Calculated properties

a-SiO2 with a surface OH coverage of 4.1 per nm², reaction O-H* + Ni(dmap)2 → O-Ni(dmap)* + Hdmap (Ni(dmap)2 = bis(1-dimethylamino-2-propoxo)nickel), lateral cell area: 1.45 nm² by r2SCAN+rVV10 (remark: one patch of a glass that a learned potential made; the slab has a lower form) → length of the new Ni-O bond in the product 1.79 Å